Simulation summary

In$_{3}$Pd$_{2}$Hf$_{3}$ (P$\bar{6}$2m), (10$\bar{1}$0) surface, slab thickness = 12.9 Å / r²SCAN / mean distance to the nearest neighbour 2.768 Å / distance between the film's outermost nuclei 11.24 Å / shortest distance between two atoms 2.655 Å